{"formula": "SrYSi3", "sg": "Cmcm", "xc": "r2SCAN", "electrons per atom (filled shells, Y 4d)": 2.2, "band centre from the Fermi level (filled shells, Y 4d) [eV]": -2.67, "electrons per atom (filled shells, Si 3p)": 3.1, "band centre from the Fermi level (filled shells, Si 3p) [eV]": -3.89}
{"formula": "CaMg6VO8", "sg": "P4/mmm", "xc": "r2SCAN", "mean spins with what they induce (V) [μB]": 2.91}